TiN(111) with a complete NH monolayer at the would-be N positions, O atom (bonded to Ti of the surface; accepting an H bond from O) of reacted H2O2 (split into O (on Ti) and H2O (with no bond to the surface)), adsorbed at a surface density of 1.08 × 10¹⁴ per cm² by r2SCAN+rVV10 (remark: an idealized termination; other products may be lower) => distance from adsorbate O to the bonded surface Ti atom 1.67 Å, H-bond distance as acceptor, measured to the H on the donor O 1.72 Å, height z (z = 0 at the top heavy atom of the adsorbate-free surface) 2.4 Å